First-principles data

When Si–Si bond oxidation in SiF3-Si(SiH3)3 (Si cluster model) by aqueous HO2⁻ (3 further explicit waters, etchant at 1 mol/L, multistep oxidation) is calculated with PBE0-D3(BJ)/SMD//B3LYP-D4 (remark: this method missed its lab check), the G_rel of the reactant complex (RC) at 25 °C, with the infinitely separated reactants set to zero is 24.7 kJ/mol, the Gibbs free energy of the intermediate (adduct) relative to the separated reactants at 25 °C is -54.2 kJ/mol, the Gibbs energy of the second transition state relative to the separated reactants (2 Si-O bonds form, Si-Si breaks, O-O breaks and 2 H transfers, 25 °C) is -33.9 kJ/mol and the ΔGPC relative to isolated reactants (T = 25 °C) is -547.1 kJ/mol.
We ran HSE06 on r2SCAN geometries on an In atom (neighbours O at 2.08, 2.12, 2.13, 2.15 and 2.25 Å; nearest metal Zn at 2.95 Å; 6.61 Å from the defect) at an O vacancy holding one H (charge 0; as H on metal; the missing O was bonded to 1 In, 1 Ga and 1 Zn; nearest metals Zn at 1.8 Å, In at 2.4 Å, Ga at 2.8 Å, In at 3.2 Å and Zn at 3.4 Å) in amorphous InGaZnO4 of low density (5.53 g/cm³) (remark: not checked against measurements; a learned potential made the glass; it may ionize in a larger cell; this method's Ga and In couplings were 30 to 70% too small in two measured radicals; the isotropic part lacks core polarization; this form is never the stable one in HSE06) and found that its ¹¹⁵In Fermi contact hyperfine coupling is 36.6 MHz, its ¹¹⁵In HFCC (smallest-magnitude principal component) is 36.4 MHz, its principal ¹¹⁵In hyperfine coupling constant of intermediate magnitude is 36.5 MHz and its principal hyperfine parameter Aii of ¹¹⁵In (largest in magnitude) is 37.0 MHz.
We ran r2SCAN+rVV10 on the reaction N(surface) + 3 HCl(g) → 3 Cl(surface) + NH3(g) on initially bare GaN(10-10), after replacing 4.1 N per nm² by 3 Cl each (0.99 nm² cell) (remark: not checked against measurements; a rebuilt layer, which a real surface needn't reach) and found that its average reaction energy from zero to this coverage is -3.72 eV and its mean reaction energy between 3.0 nm⁻² and this coverage is -3.24 eV.
When an N atom (bonded to 2 C and Hf, and to Ta of the surface; one of 3 alike) of intact adsorbed HfCp(NMe2)3 on clean, distorted cubic TaN(100) surface (coverage 0.65 per nm²) is calculated with r2SCAN+rVV10 (remark: the thin slab distorts; the surface is metastable, as it has a lower form; a bond of the surface opens), the bond distance R(N–C) is 1.47 Å, the bond distance R(N–Hf) is 2.40 Å, the adsorbate–surface N–Ta bond length is 2.21 Å and the z − z(top heavy atom of the adsorbate-free surface) is 1.8 Å.
When a surface Co atom (bonded to 7 Si, and to C of the adsorbate; 0.3 Å below the adsorbate-free surface's top heavy atom) beside reacted Co(CO)3(NO) (split into C2CoNO3 (on Co and Si) and CO (on Co)) on (111)-oriented CoSi2 with a bare surface ending in the atomic planes Si, Co, Si (coverage 0.91 per nm²) is calculated with RPBE ΔSCF on r2SCAN+rVV10 geometries (remark: its lab check passed, but had no case like this; other products may be lower), the Co 2p3/2 binding energy shift relative to the substrate peak is 0.50 eV.
We ran scalar-relativistic ωB97M-V on a pair of neutral Ca and Re atoms in vacuum (lowest electronic state found, relative to the separate atoms) (remark: not checked against measurements; lacks spin-orbit coupling, which matters here) and found that its E_int at R = 1 Å is 140.6 eV, its E_int at R = 1.1 Å is 89.00 eV, its E_int at R = 1.2 Å is 57.22 eV, its E_int at R = 1.3 Å is 36.55 eV, its E_int at R = 1.4 Å is 23.13 eV and its E_int at R = 1.5 Å is 14.62 eV.
We ran r2SCAN+rVV10//rev-vdW-DF2 on HI adsorption on Si-terminated MnP-type RhSi(011), axes ordered b < a < c (remark: the same calculation in rev-vdW-DF2 missed its lab check; some starts fell apart, so it may be short-lived) and found that its adsorption energy (negative values indicate binding) is -0.51 eV.
When antipolar orthorhombic (Pbca) ZrO2 with Y on 12.5% of the cation sites, Ti on 6.25% of the cation sites and compensating vacancies on 3.12% of the O sites (stress-free, one quasi-random Zr26Y4Ti2O62 cell) is calculated with r2SCAN (remark: not checked against measurements), the shortest pseudocubic lattice parameter is 5.080 Å, the intermediate pseudocubic lattice parameter is 5.141 Å and the long-axis lattice parameter of the pseudocubic cell is 5.272 Å.
When thermal ALD of Rh on Rh(111) from RhH(PF3)4, then CH3CH2I, then H2 (doses: 10 Pa for 2 s then 100 Pa for 10 s then 100 Pa for 10 s, with 5 s purges) is calculated with a mean-field microkinetic model on rev-vdW-DF2 (worse than guessing on published processes) (remark: this model missed its lab check; by-products leave only because the model's crowding weakens their binding; unlimited, CVD-like growth from an endless supply of gas, with solid Rh2P favoured; not yet steady), the net number of Rh atoms deposited per unit area per cycle at 100 °C is 0.21 atoms/nm².
When wurtzite Al0.75Sc0.25N carrying Be on the cation sublattice at 4.17% site occupancy and O on the anion sublattice at 4.17% site occupancy (stress-free, one quasi-random Al34Sc12Be2N46O2 cell) is calculated with r2SCAN+rVV10 (remark: this method missed its lab check), the thickness coupling coefficient kt² is 17.1 %.
We ran r2SCAN+rVV10 on I-covered Cu(110) at a coverage of 5.6 I atoms/nm², starting from the clean surface (0.72 nm² cell) and found that its mean Bader charge before modification of surface Cu bonded to 2 I of the added atoms is 0.00 e, its mean QTAIM (Bader) atomic charge of surface Cu in the modified surface, 2 added I attached is 0.14 e, its mean Cu–Cu back-bond length before modification, for back bonds that stay intact, surface Cu bonded to 2 of the added I is 2.474 Å and its ⟨d(Cu–Cu)⟩ of the intact back bonds after modification for surface Cu bonded to 2 of the added I atoms is 2.513 Å.
When Te-substituted 3C-SiC (F-43m, 1.56% of the C sublattice, dopant concentration 7.6×10²⁰ cm⁻³) (periodic array of neutral dopants, at the undoped r2SCAN lattice, no spin-orbit coupling) is calculated with TASK on r2SCAN geometries (remark: the same calculation in HSE06 missed its lab check; the Fermi level is uncertain), the Fermi energy EF above the valence-band maximum (VBM) is 2.327 eV.
We ran ωB97M-V//ωB97X-D3(BJ) on the gas-phase dissociation Si3Cl8⁻ → SiCl3SiClSiCl3⁻ + Cl (parent molecule: octachlorotrisilane) (remark: not checked against measurements) and found that its reaction energy for dissociation at 0 K is 2.53 eV.
We ran ωB97M-V/SMD//B3LYP-D4 on the aqueous cleavage of the Si-O bond of SiF3-OSi(NH2)3 (a cluster model of silicon oxynitride) by water (helped by H3PO4) (3 further explicit waters, etchant at 1 mol/L, an alternative to the lowest path found, associative path) (remark: this method missed its lab check; rough, as a constrained structure stands in for a saddle) and found that its maximum Gibbs energy rise from the reactants or any minimum to a later transition state at 25 °C is 37.5 kJ/mol.
We ran ωB97M-V//r2SCAN+rVV10 on the reaction N-H* + Ru(tmm)(CO)3 → N-Ru(CO)3(tmm·H)* (Ru(tmm)(CO)3 = tricarbonyl(trimethylenemethane)ruthenium) at a full inhibitor layer of pivalic acid (bound by tBuCOOH + NH2* → C5H9O2* + NH3; 3.4 per nm²), less one molecule per cell, on amorphous Si3N4 with 4.3 NH2 and 4.3 NH per nm² (1.16 nm² cell) (remark: not checked against measurements; from a constrained structure, not a true saddle; its edge-sharing tetrahedra may be unusually reactive; one patch of a glass that a learned potential made; the slab has a lower form) and found that its ΔETS (vs. separated reactants) is 1.21 eV, its energy barrier with respect to the adsorbed state is 2.03 eV and its shift of the transition-state energy by the inhibitor, inhibited less uninhibited surface, each at its best site is 0.66 eV.
When CNH* → CN* + H* on the Al-terminated Al3Ti(110) surface is calculated with optB88-vdW//rev-vdW-DF2 (remark: not checked against measurements), the ΔEr (each adsorbed species calculated separately) is -0.14 eV.
We ran ωB97M-V//ωB97X-D3(BJ) on the gas-phase dissociation NF2Cl⁻ (in loosely held pieces) → NF2⁻ + Cl (remark: not checked against measurements) and found that its reaction energy for dissociation at 0 K is 2.68 eV.
We ran PBE0-D3(BJ)//ωB97X-D3(BJ) on the gas-phase dissociative electron attachment e⁻ + BH2(OMe) → BH2⁻ + OCH3 (remark: not checked against measurements; a ground state's spin is unsure) and found that its thermodynamic energy threshold E_thr at 0 K is 5.39 eV.
We ran ωB97M-V//ωB97X-D3(BJ) on Mo(SiH3)F5⁻(g) → MoF5(g) + SiH3⁻(g) (remark: not checked against measurements) and found that its reaction energy for dissociation at 0 K is 3.17 eV.
We ran r2SCAN+rVV10 on the reaction O-[C4H13NSi]* + HfCl4 → O-HfCl3* + [C4H13NSi]Cl at a full inhibitor layer of bis(dimethylamino)dimethylsilane (bound by SiMe2(NMe2)2 + 2 H* → SiC4H13N* + C2H7N; 2.0 per nm²), less one molecule per cell, on a-WO3 with 4.1 OH/nm² (W native oxide model) (1.46 nm² cell) (remark: one patch of a glass that a learned potential made) and found that its r‡(Si–Cl) for the reacting atoms is 2.20 Å, its r‡(Hf–O) for the reacting atoms is 2.34 Å, its r‡(Si–O) for the reacting atoms is 2.14 Å and its r‡(Hf–Cl) for the reacting atoms is 2.57 Å.
When Ru(dmbd)(CO)3 adsorbed on Ru(0001) (dmbd: 2,3-dimethylbutadiene) is calculated with detailed balance with unit sticking on RPBE//rev-vdW-DF2 (remark: the same calculation in rev-vdW-DF2 missed its lab check on binding energies; a ligand is bound by another atom than usual; some starts fell apart, so it may be short-lived), the base-10 logarithm of the desorption rate constant in s⁻¹ at 200 °C is 10.2, the base-10 logarithm of the desorption rate constant in s⁻¹ at 300 °C is 12.0 and the base-10 logarithm of the desorption rate constant in s⁻¹ at 400 °C is 13.2.
When the band of the Ge-H stretch of GeH2 bonded to two Si (the lower in wavenumber of 2 such; one mode per cell) at the reacting site before the step H* + H* → H2(g) (with both atoms from the first of two neighbouring top atoms that aren't dimerised (SiH-H and GeH-H); each site atom also has an outer H) on H-terminated Si(001)-(2×1) (2.4 nm² cell) is calculated with r2SCAN+rVV10, the average length of the stretching bonds is 1.538 Å and the bond-parallel Cartesian force constant k∥ between the two bonded atoms is 14.9 eV/Å².
When the reaction Si-O + H2O → Si-OH + H-O of one molecule with one Si-O bond in H-free amorphous silicon oxycarbide with 9 at.% C (Si42C10O64 model) (at one 1.63 Å bond picked as typical, with the attacked Si bonded to 4 O, and the leaving O to 2 Si at an angle of 134° to the bond, before the molecule comes) is calculated with r2SCAN+rVV10 (remark: the glass is a bond-switching model), the net atomic charge on the attacked Si (Bader) is 3.26 e and the net atomic charge of the leaving O from Bader analysis is -1.63 e.
We ran ωB97M-V//ωB97X-D3(BJ) on gaseous GaCl2(PH3) (name: dichloro(phosphine)gallium) and found that its Ga 4s character of the excess-electron orbital in the fragmented anion is 43 %, its Cl 3p character of the excess-electron orbital in the fragmented anion is 38 %, its Ga 4p character of the excess-electron orbital in the fragmented anion is 14 % and its root-mean-square radius of the orbital occupied by the excess electron in the dissociated anion is 2.1 Å.